Computed values

At the r2SCAN meta-GGA level, a neutral O vacancy in Ag6(TeO6)(O2) (R-3) (O-rich) shows a formation energy of 0.08 eV.
According to r2SCAN meta-GGA, the neutral N vacancy (V_N) in Zn12Li14N13 (#146) (N-rich) has a formation energy of 0.88 eV.
According to r2SCAN+U, a neutral V vacancy in LiMg7AlV6O15 (P1) (V-rich) has a formation energy of 0.78 eV.
At the r2SCAN meta-GGA level, a neutral Ni vacancy in Hf3NiPdPtAlSnSb (Cm) (Ni-rich) shows a formation energy of 2.79 eV.
According to r2SCAN meta-GGA, the neutral O vacancy (V_O) in Cu2LaSr2O7 (#139) (O-rich) has a formation energy of 0.28 eV.
At the r2SCAN meta-GGA level, the neutral Pb vacancy (V_Pb) in Pb5Au3Ni2Y5 (#44) (Pb-rich) shows a formation energy of 2.59 eV.
According to r2SCAN meta-GGA, the neutral O vacancy (V_O) in Nb38TaO40 (#75) (O-rich) has a formation energy of 0.71 eV.
According to r2SCAN+rVV10, the neutral Te vacancy (V_Te) in ordered ZnTe0.8Se0.2 (#156) (Te-rich) has a formation energy of 3.31 eV.
At the r2SCAN meta-GGA level, the neutral N vacancy (V_N) in ZnZr6N (#2) (N-rich) shows a formation energy of 3.97 eV.
At the r2SCAN+rVV10 level, the neutral Ag vacancy (V_Ag) in BiPbAgRb2Te4 (#156) (Ag-rich) shows a formation energy of 0.33 eV.
At the r2SCAN meta-GGA level, the neutral S vacancy (V_S) in Ca4Li4Si2S5 (#164) (S-rich) shows a formation energy of 5.23 eV.
At the r2SCAN+rVV10 level, the neutral Cd vacancy (V_Cd) in ordered CdTe0.75S0.25 (#160) (Cd-rich) shows a formation energy of 2.36 eV.
At the r2SCAN meta-GGA level, the neutral Sn vacancy (V_Sn) in Sn4Au4Hf3 (#121) (Sn-rich) shows a formation energy of 3.44 eV.
At the r2SCAN meta-GGA level, the neutral O vacancy (V_O) in TaRaO3 (#221) (O-rich) shows a formation energy of 6.99 eV.
At the r2SCAN+U level, a neutral O vacancy in Hg4Ti6Ta4O25 (C2) (O-rich) shows a formation energy of 0.94 eV.
At the HSE06 hybrid DFT level, the neutral O vacancy (V_O) in Ta2KRbTe2O12 (#149) (O-rich) shows a formation energy of 2.35 eV.